Calculated properties

crystal & space group & theory & calculated VBM–CBM gap [eV] \\
\hline
Ba3ThSe7 & Imm2 & optB86b-vdW & 0.75 \\